First-principles data

InOF (P2₁/c), on the lattice of ScOF; r2SCAN; average nearest-neighbour interatomic distance 2.096 angstrom; average distance from the In site to its 7 nearest neighbors 2.152 angstrom
Al₆WNbNi₄ (C2/m), on the lattice of Ti4NbWAl6; r2SCAN; average nearest-neighbour interatomic distance 2.749 angstrom; average distance from the Ni site to its 12 nearest neighbors 2.814 angstrom
Sn₂Cu₂Ni (P6̄m2), +2.4% shear strain between [1-100] and [0001]; r2SCAN; average nearest-neighbour interatomic distance 2.507 angstrom; shortest center-to-vertex distance in the Cu coordination polyhedron 2.518 angstrom; maximum distance from Cu to its first-shell neighbors 2.816 angstrom
Nb5Si (Cmmm), on the lattice of Nb5Ga; r2SCAN; average nearest-neighbour interatomic distance 2.797 angstrom; average distance from the Si site to its 14 nearest neighbors 2.995 angstrom